Calculations on a F–H defect pair (F_{O}–Hᵢ) in baddeleyite-type hafnium oxide (O site, CN = 3 (Hf), d_avg = 2.08 Å, M = 1 μB (q = -1), 0 μB (q = -2), metastable at q = -2) with DFT-HSE06 (remark: one charge is never the lowest (negative U); one charge would lose its carrier to a band; from an extrapolated curve; such values missed their lab check) yield a lattice relaxation energy in charge state -2, starting from the relaxed structure of charge state -1 of 0.64 eV and a Huang–Rhys factor for lattice relaxation after the charge-state change -1 → -2, evaluated in charge state -2 of 16.